Simulation summary

trigonal SiO2(10-10) on tetragonal CuInSe2(101) by r²SCAN+rVV10 with HSE06 band edges -> valence band discontinuity ΔE_v (positive if higher in SiO2) -3.50 eV, conduction band discontinuity ΔE_c (positive if higher in SiO2) 3.63 eV
Ta5N8F [C2/m, No. 12] by r²SCAN -> energy released on reaction with solid Cu 0.00 eV per Cu atom, first-stage gravimetric Cu uptake capacity 0.0 %
cubic TiW(111) [bcc (111)] on top of hexagonal Li3As(0001) by r²SCAN+rVV10 -> shortest interfacial contact distance 2.59 Å
Fm-3m NaI(100) on F-43m ScNiBi(100) by r²SCAN+rVV10 -> ideal work of separation (W_sep) 0.855 J m-2, shortest interfacial contact distance 2.74 Å, interface dipole barrier -1.50 eV
SiGe (71.875% Ge)/Si interface on Si0.875Ge0.125(110) by HSE06+SOC -> conduction band discontinuity ΔE_c (positive if higher in Si) -0.213 eV, valence band discontinuity ΔE_v (positive if higher in Si0.28125Ge0.71875) 0.717 eV, calculated bandgap of Si0.28125Ge0.71875 0.585 eV, calculated bandgap of Si 1.09 eV
I-4 Ni3P(100) on Fm-3m MgO(100), fit 2 by r²SCAN+rVV10 -> shortest interfacial contact distance 2.06 Å, interface dipole barrier 1.84 eV
tetragonal BaCu2O2(100) on top of foordite SnNb2O6(100) by r²SCAN+rVV10 -> ideal work of separation (W_sep) 0.846 J m-2, shortest interfacial contact distance 1.87 Å, interface dipole barrier -0.452 eV
Pm-3m CoAl(110) on P63mc GaN(11-20) by r²SCAN+rVV10 with HSE06 band edges (remark: this method failed a lab check: a barrier's change between two metals on one substrate) -> Schottky barrier height for electrons 0.976 eV, Schottky barrier height for holes 2.22 eV
fluorite ThO2(110) on top of cubic SrTiO3(110) by r²SCAN+rVV10 -> ideal work of separation (W_sep) 1.24 J m-2, shortest interfacial contact distance 2.40 Å, interface dipole barrier -0.755 eV
orthorhombic SrHfO3(010) on cubic ZnAl2O4(100), coincidence cell 2 by r²SCAN+rVV10 with HSE06 band edges -> valence band discontinuity ΔE_v (positive if higher in SrHfO3) 1.40 eV, conduction band discontinuity ΔE_c (positive if higher in SrHfO3) 1.10 eV
Cmcm TiSi2(001) on Fm-3m NaBr(100) by r²SCAN+rVV10 (remark: this method failed a lab check: work of separation) -> ideal work of separation (W_sep) 0.302 J m-2
GeSn (12.5% Sn)/Si interface on Si0.25Ge0.75(001) by HSE06+SOC -> conduction band discontinuity ΔE_c (positive if higher in Si) -0.622 eV, valence band discontinuity ΔE_v (positive if higher in Ge0.875Sn0.125) 0.910 eV, calculated bandgap of Si 0.627 eV
Ir2ErLa [P4/mmm, No. 123], (210) slab by PBEsol -> workfunction 3.10 eV
Pbam Ru5Si3(010) on Fm-3m NaBr(100) by r²SCAN+rVV10 with HSE06 band edges (remark: this method failed a lab check: a barrier's change between two metals on one substrate) -> Schottky barrier height for electrons 2.02 eV, Schottky barrier height for holes 3.32 eV
Pna21 MgSiN2(010) on Cmc21 Si2N2O(110) by r²SCAN+rVV10 with HSE06 band edges -> valence band discontinuity ΔE_v (positive if higher in MgSiN2) 1.23 eV, conduction band discontinuity ΔE_c (positive if higher in MgSiN2) 0.166 eV
orthorhombic LiB3O5(100) on β-TeO3(01-12) by r²SCAN+rVV10 with HSE06 band edges -> valence band discontinuity ΔE_v (positive if higher in LiB3O5) 0.121 eV, conduction band discontinuity ΔE_c (positive if higher in LiB3O5) 5.39 eV
rhombohedral MgPSe3(0001) on top of hexagonal LiO(0001) by r²SCAN+rVV10 -> ideal work of separation (W_sep) 0.335 J m-2, shortest interfacial contact distance 2.62 Å, interface dipole barrier 0.726 eV
GaS/GaSe heterobilayer by HSE06 with r²SCAN's spin-orbit shift -> calculated bandgap of GaSe 2.98 eV, calculated bandgap of GaS 3.30 eV
fcc Cu(111)/tetragonal PbF4(001) interface by r²SCAN+rVV10 with HSE06 band edges (remark: this method failed a lab check: a barrier's change between two metals on one substrate) -> Schottky barrier height for electrons -0.106 eV, Schottky barrier height for holes 3.86 eV
cubic Li2S(110) on tetragonal CuInSe2(110) by r²SCAN+rVV10 with HSE06 band edges -> valence band discontinuity ΔE_v (positive if higher in Li2S) -1.78 eV, conduction band discontinuity ΔE_c (positive if higher in Li2S) 1.81 eV
ZrB3 [R-3m, No. 166] by r²SCAN -> first-stage gravimetric Al uptake capacity 4.4 %
Ga2Y [P6/mmm, No. 191], partner: Al(001), face: (1 0 0) by r²SCAN+rVV10 -> interfacial adhesion work W_adh with Al(001) at the r²SCAN+rVV10 level 2.96 J m-2
CdTe/CdMgTe (87.5% Cd) interface on CdTe(001) by HSE06+SOC -> conduction band discontinuity ΔE_c (positive if higher in Cd0.875Mg0.125Te) 0.107 eV, valence band discontinuity ΔE_v (positive if higher in CdTe) 0.0763 eV, calculated bandgap of CdTe 1.27 eV, calculated bandgap of Cd0.875Mg0.125Te 1.45 eV
CoTa8Si3 [P4/nnc, No. 126] by r²SCAN -> modulus of rigidity 145 GPa, elastic modulus 360 GPa
P4/mmm MnGa(001) on Fm-3m NaCl(100) by r²SCAN+rVV10 (remark: this method failed a lab check: work of separation) -> ideal work of separation (W_sep) 0.326 J m-2
tetragonal HfO2(001) on orthorhombic CoAsS(010) by r²SCAN+rVV10 with HSE06 band edges -> valence band discontinuity ΔE_v (positive if higher in HfO2) -2.69 eV, conduction band discontinuity ΔE_c (positive if higher in HfO2) 1.83 eV
Rh(001) coating on rock salt-type LiF(110) by r²SCAN+rVV10 with HSE06 band edges -> Schottky barrier height for electrons 6.18 eV
P63/mcm Ta5N6(0001) on Pnma ScAlO3(110) by r²SCAN+rVV10 with HSE06 band edges (remark: this method failed a lab check: a barrier's change between two metals on one substrate) -> Schottky barrier height for electrons 3.01 eV, Schottky barrier height for holes 3.53 eV
Fe(110) on In2O3(110) (bixbyite structure) by r²SCAN+rVV10 (remark: this method failed a lab check: a work of adhesion's change between two substrates) -> separation work 2.30 J m-2, adhesion work (no more than twice the surface energy of the metal) 2.30 J m-2, angle of contact 101 degrees
Ru(0001) on Ti-ended Ti2SC(0001) (211 MAX structure) by r²SCAN+rVV10 -> separation work 5.29 J m-2, adhesion work (no more than twice the surface energy of the metal) 5.29 J m-2, angle of contact 50.8 degrees, separation between the metal and substrate slabs 2.28 Å
InSc3B4 [P-6m2, No. 187] by r²SCAN -> modulus of rigidity 103 GPa, elastic modulus 245 GPa
cubic ZnSe(110) on orthorhombic BaTiO3(010) by r²SCAN+rVV10 with HSE06 band edges -> valence band discontinuity ΔE_v (positive if higher in ZnSe) 2.65 eV, conduction band discontinuity ΔE_c (positive if higher in ZnSe) 1.48 eV